r2SCAN meta-GGA predicts that Pb3Sn3S5Se in Cm (biaxially strained by -4.5% in the (001) plane) has an atomic volume of 26.0 Å³/atom.
SevenNet-l3i5+D3(BJ) (machine-learned potential) predicts that SnSiO4 in P21 (biaxially strained by +1% in the (010) plane) has a strain energy Es of 0.525 meV atom⁻¹ and an average in-plane stress (tensile positive) of 0.570 GPa.